Calculated properties

Compound	System	Method	Remark	Reaction Gibbs energy ΔrG at 25 °C [kJ mol⁻¹]
aqueous reaction CH3C(O)OOH + SiF3(Si(GeH3)2(SiH3)) → CH3COOH + SiF3(OSi(GeH3)2(SiH3))	non-ionized species at 1 mol·L⁻¹ in pure water, solvent not modeled explicitly	LC-ωPBE-D3(BJ)/SMD//B3LYP-D4	checked against only a few measurements	-494.3
H2O + SiH2(OH)(SiH3) → SiH(OH)2(SiH3) + H2 (in water)	non-ionized species at 1 mol·L⁻¹ in pure water, solvent not modeled explicitly	r²SCAN-D4/SMD//B3LYP-D4	checked against only a few measurements	-82.7